DFT results

Within PBEsol ΔSCF on HSE06 geometries, a Hf atom (bonded to 6 O at 1.94 to 2.56 Å; 2.5 Å from the defect's centre; 1.3 Å into the orthorhombic Hf0.5Zr0.5O2 from the interface) at an O vacancy (charge 0; 3.0 Å into the orthorhombic Hf0.5Zr0.5O2 from the interface) in a stack of amorphous SiO$_2$ with an orthorhombic Hf$_{0.5}$Zr$_{0.5}$O$_2$(100) overlayer (remark: atoms' shifts narrowly missed their lab check; one small model of the interface; the alloy is an ordered stand-in; the frozen core made Hf's shifts 21% too large in test molecules) is found to have a defect-induced shift in the Hf 4f binding energy of the same atom of -0.60 eV, an initial-state component of the Hf 4f CLS vs. the same atom in the defect-free cell of -0.24 eV and a screening part of the defect-induced Hf 4f core-level shift (same atom, with vs. without the defect) of -0.36 eV.
near-interface V_N, SiO$_2$ on the polar faces of GaN (0.7 Å into GaN from interface 2, N-face GaN (000-1) / SiO$_2$, mixed 3 Ga, 1 Si coordination) was studied in TASK (remark: one site in one model; a metastable level in HSE06; the defect moves or rebonds away from this site; includes a wider rearrangement of the stack; the same calculation in HSE06 missed its lab check), where its (+3/+2) charge transition level above the VBM of GaN equals 2.00 eV.
the reaction Pt(acac)2(g) + 3/4 (CH3)3CNH2(g) → Pt(s) + 7/4 Hacac(g) + 3/4 CH3C(CH2)NH2(g) + 3/4 C2H4(g) + 1/2 CO(g) (Hacac: acetylacetone (enol), acac: acetylacetonate) was studied in optB88-vdW//rev-vdW-DF2 (remark: this method missed its lab check, putting depositions too far uphill), where its electronic contribution to the reaction energy equals 0.75 eV, its reaction free energy ΔG(T = 200 °C, p$_i$ = 1 bar for each gas) equals -1.15 eV, its reaction free energy ΔG(T = 300 °C, p$_i$ = 1 bar for each gas) equals -1.50 eV and its reaction free energy ΔG(T = 400 °C, p$_i$ = 1 bar for each gas) equals -1.84 eV.
An O atom (bonded to 1 In and 2 Ga; 2.74 Å from the defect) at interstitial H (charge +1; as a hydroxyl; nearest metals Ga at 2.2 Å, Ga at 2.5 Å, In at 2.6 Å, Ga at 2.8 Å and Ga at 3.0 Å) in amorphous In-Ga oxide (In:Ga = 1:5) was studied in r²SCAN (remark: such values missed their lab check; a learned potential made the glass), where its NQCC C_Q for ¹⁷O equals 5.41 MHz and its quadrupolar asymmetry parameter η$_Q$ equals 0.20.
cleavage of the boron–nitrogen bond of B(NH$_2$)(OH)-NHB(NH$_2$)$_2$, a cluster model of BN, by water in aqueous solution (associative reaction in pure water with 3 more waters included explicitly) was studied in r2SCAN-D4/SMD//B3LYP-D4 (remark: this method missed its lab check), where its free energy of the pre-reaction complex with respect to the isolated reactants at 25 °C equals 8.6 kJ/mol, its ΔG(INT1, adduct) at 25 °C relative to separated reactants equals 67.4 kJ/mol, its free energy of the second transition state (3 hydrogen transfers) with respect to the isolated reactants at 25 °C equals 65.2 kJ/mol, its ΔG(separated reactants → adduct Int2) at 25 °C equals 4.6 kJ/mol, its relative free energy ΔG of the adduct INT3 at 25 °C with the separated reactants as reference equals 19.9 kJ/mol and its G$_{rel}$ of the 4th TS (H transfer, 25 °C, zero at separated reactants) equals 18.5 kJ/mol.
The band of the Si-O stretch of OH bonded to Si (mixed with the bend of OH bonded to Si; motion of the slab's own bonds; 5 modes per cell) at the reacting site before the step O-H* + Si(nPr)Cl3 → O-Si(nPr)Cl2* + HCl on α-cristobalite SiO$_2$(101) with a single-silanol density of 4.9 nm⁻² (1.6 nm² supercell) was studied in r2SCAN+rVV10, where its d$_{avg}$ of the bonds involved in the stretching mode equals 1.630 angstrom, its Cartesian interatomic force constant along the bond equals 26.4 eV/Å² and its relative weight of the specified vibration in the band equals 51 %.
a tetragonal BaTiO$_3$(001) thin film (space group P4mm) with platinum (001) top and bottom electrodes shorted together (17 cation planes, BaO-terminated, fcc Pt strained to the film, abrupt single-domain model, Sr in place of all the outermost cations at the top interface, polarized away from the top interface) was studied in r2SCAN+rVV10 (remark: not checked against measurements), where its ratio of the out-of-plane polarization in the middle of the film to that of the bulk equals 106 %.
rutile TiO2 with 2 In for Ti and 1 W for Ti in 16 formula units (lowest arrangement found, stress-free, space group P1, the ideal rutile cell's axes a ≤ b, single domain at 0 K and fixed strain) was studied in r2SCAN+rVV10 with PBEsol's Born charges and ε∞ (remark: this method missed its lab check; the rutile cell can't hold a distortion that may lower it; undoped rutile TiO2 comes out much too soft), where its large-signal ε$_r$ (E ∥ c, ±1 MV/cm) equals 195, its dielectric polarization induced by a c-axis bias of 1 MV/cm of the stiffer polarity equals 15.66 μC/cm², its W$_{st}$ at 1 MV/cm (along c, stiffer sense) equals 7.39 J/cm³, its induced polarization P$_{ind}$ at E = 1 MV/cm (along c, softer polarity) equals 18.77 μC/cm² and its stored energy density at 1 MV/cm along c (softer field polarity) equals 9.42 J/cm³.
Within r2SCAN on HSE06 geometries, a Ni-on-Ge substitution in rutile GeO$_2$ in P4$_2$/mnm, No. 136 (charge -1, spin 1/2, about D2h symmetry, nucleus: Ni with 6 O at 1.88 to 2.00 Å, part of the defect and with the most spin) is found to have a site spin magnetisation (Voronoi-cell integration) of 0.889 electrons.
the reaction Ir(MeCp)(cod)* → Ir(cod)* + (MeCp)* on Ir(111) precovered with 5.0 O per nm² (1.61 nm² cell, cod: 1,5-cyclooctadiene) was studied in rev-vdW-DF2 (remark: this method missed its lab check on clean surfaces' barriers; the barrier may be too high, as the path starts above the reactants' lowest state; any barrier to entering the layer is left out; the saddle is mainly another motion than the bond's breaking), where its apparent activation barrier, referenced to the gas-phase reactant equals -0.35 eV.
A W-on-In substitution in ZnGaInO$_4$ in P2/m, No. 10 (Ga and Zn ordered in rows, charge +2, spin 1/2, on the In site with 6 O at a mean 2.19 Å, about Ci symmetry, nucleus: Ga with 5 O at 1.86 to 2.11 Å, 3.64 Å from the atom with the most spin, mean of 2 alike) was studied in r2SCAN on HSE06 geometries (remark: sensitive to the k-mesh; the isotropic part lacks core polarization; in a test radical the isotropic part was over 25% off the all-electron value), where its isotropic hyperfine parameter a(⁶⁹Ga) equals 33.4 MHz and its Ga-69 dipolar hyperfine constant A$_{dip}$ (A∥ = A$_{iso}$ + 2A_dip) equals 1.45 MHz.
Within transition-state theory on r2SCAN+rVV10, the reaction Si-Si + NH3 → Si-NH2 + H-Si of one molecule with one Si-Si bond in Si-rich hydrogenated amorphous silicon nitride (a-SiN:H, 13 at.% H, Si$_{52}$N$_{56}$H$_{16}$ supercell) (one 2.6 Å bond screened for low saddle-point energy, nearest neighbours 2 N plus 2 Si for the attacked Si and 1 N plus 3 Si for the leaving Si, whose remaining bonds lie 109°, 112° and 126° from this one) (remark: not checked against measurements; the glass is a bond-switching model; a higher saddle may lie on the way; no tunnelling or back reaction) is found to have a log10 of the attempt frequency in s⁻¹ at 900 °C, including the zero-point energy factor of 13.3.
antipolar o-ZrO$_2$ (Pbca) with 18.8% Tm cation substitution compensated by 4.69% vacancies on the O sublattice (zero pressure, one Zr$_{26}$Tm$_6$O$_{61}$ SQS) was studied in PBEsol (remark: not checked against measurements; a more distorted form of the stress-free antipolar phase is lower), where its min(a$_{pc}$, b$_{pc}$, c$_{pc}$) equals 5.115 angstrom, its intermediate pseudocubic lattice constant equals 5.120 angstrom and its maximum pseudocubic lattice parameter equals 5.222 angstrom.
An O atom (bonded to 1 In and 3 Zn at 1.96 to 2.13 Å) in amorphous In-Zn mixed oxide with a molar In-to-Zn ratio of 1:1 (defect-free, melt-quenched sample 6) was studied in r²SCAN (remark: such values missed their lab check; a learned potential made the glass; the sign means little, as η is near 1), where its NQCC C_Q for ¹⁷O equals -2.11 MHz and its quadrupolar asymmetry parameter η$_Q$ equals 0.92.
Within HSE06 + transition-state theory with a kT/h prefactor, an O dangling bond (backed by one Si) near the interface of SiO2 on the polar faces of 4H-SiC (3.3 Å into the amorphous SiO2 from interface 1, the Si face, (0001), of 4H-SiC against SiO2, total charge +1, reaction: among the atoms of O-H + H on an anion, a step that breaks Si-C, O-H and O-H and forms C-H and O-H) (remark: one path at one site in one model; a more direct path may be much lower; an end point may not be fully relaxed; more than one step, with one saddle converged; this method missed its lab check) is found to have a common logarithm of the forward rate coefficient in s⁻¹, with zero-point correction, at 125 °C of -3.3, a common logarithm of the forward rate coefficient in s⁻¹, with zero-point correction, at 400 °C of 3.5, a log10(k$_{rev}$/s⁻¹) with zero-point energy correction at 125 °C of -15.2 and a log10(k$_{rev}$/s⁻¹) with zero-point energy correction at 400 °C of -3.5.
Within ωB97M-V/SMD//B3LYP-D4, the aqueous reaction S(O)2(OH)(OOH) + SiH(OH)2(SiH3) → H2SO4 + SiH(OH)2(OSiH3) (undissociated molecules at 1 mol/L in pure water, no explicit solvent) (remark: checked against only a few measurements) is found to have a Δ$_r$G(25 °C) of -571.4 kJ/mol and an E$_{el}$(products) − E$_{el}$(reactants) of -579.2 kJ/mol.